Computed values

one HF molecule on free-standing graphene with a divacancy whose 4 rim atoms are replaced by O by HSE06-D3(BJ) on r²SCAN+rVV10 geometries (remark: r2SCAN+rVV10 missed its lab check on the few such cases measured) -> physisorption energy E$_{phys}$ (negative if exothermic) -0.280 eV
one He atom on free-standing monolayer 1H-WSe2 with two Se vacancies, one in each face and as close as they can be by rev-vdW-DF2 on r²SCAN+rVV10 geometries (remark: r2SCAN+rVV10 missed its lab check on the few such cases measured) -> physisorption energy E$_{phys}$ (negative if exothermic) -0.035 eV